{"formula": "wurtzite gallium nitride", "sg": "P63mc, No. 186", "case": "Zn_Ga–Mn_Ga complex, charge +1, spin 1, about Cs symmetry, nucleus: Ga with 4 N at 1.90 to 2.04 Å, 3.22 Å from the atom with the most spin, mean of 2 alike", "xc": "PBEsol on HSE06 geometries", "remark": "the isotropic part lacks core polarization", "A_iso(⁶⁹Ga) [MHz]": 23.4, "Ga-69 dipolar hyperfine constant A_dip (A∥ = A_iso + 2A_dip) [MHz]": 2.28}